{"compound": "bare (001) face of silicon in its (2×1) phase", "system": "reaction H2O(g) → OH* + H* (dissociative adsorption) at facing atoms of two dimer rows (bare Si and bare Si), periodic cell with a 2.36 nm² cross section", "method": "transition-state theory on r2SCAN+rVV10", "remark": "this method missed its lab check on barriers; a state with two lone dangling bonds may have a lower, spin-polarized form", "log10 of the rate of crossing the barrier in s⁻¹ (from the gas at 1 Torr, per free site, 400 °C)": 3.9, "log10 of the rate of crossing the barrier in s⁻¹ (from the gas at 1 Torr, per free site, 600 °C)": 3.6, "log10 of the rate of crossing the barrier in s⁻¹ (from the gas at 1 Torr, per free site, 800 °C)": 3.5, "log10 of the rate of crossing the barrier in s⁻¹ (from the gas at 1 Torr, per free site, 1000 °C)": 3.4, "log10 of the rate constant of crossing the barrier in s⁻¹ (from the adsorbed state, 400 °C)": 7.8, "log10 of the rate constant of crossing the barrier in s⁻¹ (from the adsorbed state, 600 °C)": 9.0}
{"compound": "SiO₂(101) (α-cristobalite, 4.9 single silanols/nm²)", "system": "reaction O-AlEt2* + H2 → O-AlHEt* + C2H6 (co-reactant's ligand exchange; following O-H* + AlEt3 → O-AlEt2* + C2H6; the grafted Al is bonded to one O and one OH of the surface), periodic cell with a 1.63 nm² cross section", "method": "transition-state theory on RPBE//r2SCAN+rVV10", "remark": "r2SCAN+rVV10 missed its lab check on barriers", "log10 of the rate of crossing the barrier in s⁻¹ (from the gas at 1 Torr, per free site, 100 °C)": -15.0, "log10 of the rate of crossing the barrier in s⁻¹ (from the gas at 1 Torr, per free site, 200 °C)": -10.8, "log10 of the rate of crossing the barrier in s⁻¹ (from the gas at 1 Torr, per free site, 300 °C)": -8.0, "log10 of the rate of crossing the barrier in s⁻¹ (from the gas at 1 Torr, per free site, 400 °C)": -6.0}